## Cu3Pd2Y2 (C2/m), (001) face, 11.8 Å film
GGA-PBEsol results
surface energy: 1.49 J/m²

## MoW (P4/nmm), (100) face, 4.4 Å film
HSE06 results
remark: doubtful: it includes the strain energy of another functional's geometry
surface energy: 3.33 J/m²

## TlSbTeO6 (P312), (11-20) face, 10.6 Å film
GGA-PBEsol results
surface energy: 0.80 J/m²

## Y2NiZn (Fm-3m), (110) surface, 12.1 Å film
SevenNet-l3i5 (machine-learned potential) results
surface energy: 0.66 J/m²

## In4ScY2La (R-3m), (11-20) face, 13.1 Å film
LDA results
remark: doubtful: it includes the strain energy of another functional's geometry
surface energy: 1.07 J/m²

## Al2InPSb2 (P3m1), (11-20) face, 6.4 Å film
r²SCAN+SOC results
remark: doubtful: it includes the strain energy of another functional's geometry
surface energy: 0.55 J/m²

## Be2RaP2 (I4/mmm), (100) face, 7.5 Å film
HISS results
remark: doubtful: it includes the strain energy of another functional's geometry
surface energy: 0.76 J/m²

## K2Pt (Fm-3m), (311) surface, 11.3 Å film
SCAN results
remark: doubtful: it includes the strain energy of another functional's geometry
surface energy: 0.43 J/m²

## HgK2GeSe4 (I-42m), (100) face, 15.9 Å film
BLYP results
remark: doubtful: it includes the strain energy of another functional's geometry
surface energy: 0.15 J/m²

## NiY6Br10 (P-1), (001) face, 8.3 Å film
r²SCAN results
surface energy: 0.11 J/m²

## InCuPd2 (P3m1), (11-20) face, 7.3 Å film
PET-MAD-S 1.6 (machine-learned potential) results
surface energy: 0.93 J/m²

## ZnMg3O4 (P4/nmm), (100) face, 7.5 Å film
r²SCAN+rVV10 results
surface energy: 2.48 J/m²

## sodium acid fluoride (Pnnm), (001) face, 8.6 Å film
SevenNet-0 (machine-learned potential) results
surface energy: 0.30 J/m²

## nickel polonide (P63/mmc), (10-10) face, 7.2 Å film
HSE06 results
remark: doubtful: it includes the strain energy of another functional's geometry
surface energy: 0.41 J/m²

## Hg3STe2 (Imm2), (100) face, 11.2 Å film
r²SCAN+D4 results
surface energy: 0.24 J/m²

## CrB4 (Pnnm), (001) surface, 4.2 Å film
GGA-PBEsol results
surface energy: 3.60 J/m²